cubic Ga2MgRu [Fm-3m], no spin | DFT-r2SCAN | density 7.43 g/cm³ | E_coh 3.57 eV atom⁻¹ | total density of states (TDOS) at EF 0.55 per eV per atom
Sn [Cmce] | DFT-r2SCAN | density 5.25 g/cm³ | energy relative to the most stable decomposition products 85 meV per atom | E_coh 3.18 eV atom⁻¹ | total density of states (TDOS) at EF 0.00 per eV per atom; vs expt.: Sn (I41/amd): cohesive energy 3.12 eV per atom (sublimation energy); Sn (white tin, I41/amd): density 7.29 g/cm³ (288 K)
CuTa3S6 [Cmc21], no spin | DFT-PBE | density 6.90 g/cm³ | E_coh 5.63 eV atom⁻¹ | total density of states (TDOS) at EF 0.46 per eV per atom
rhombohedral ordered VBr0.5Cl1.5 [R-3m] | DFT-r2SCAN | density 3.47 g/cm³ | energy relative to the most stable decomposition products 5 meV per atom | E_coh 4.04 eV atom⁻¹
Pb3Bi [Pmm2] | DFT-r2SCAN | density 11.01 g/cm³ | energy relative to the most stable decomposition products 42 meV per atom | E_coh 2.64 eV atom⁻¹ | total density of states (TDOS) at EF 0.52 per eV per atom
trigonal Bi4SnTe7 [P-3m1] | optB86b-vdW | density 7.47 g/cm³ | energy relative to the most stable decomposition products 4 meV per atom
monoclinic B3LiO5 [P21] | DFT-r2SCAN | density 3.04 g/cm³ | E_coh 6.33 eV atom⁻¹; vs expt.: B3LiO5 (Pna21): density 2.47 g/cm³ (single crystal, X-ray density, X-ray diffraction)
cubic CsF6PoRb [F-43m] | DFT-r2SCAN | density 4.61 g/cm³ | energy relative to the most stable decomposition products 84 meV per atom | E_coh 3.64 eV atom⁻¹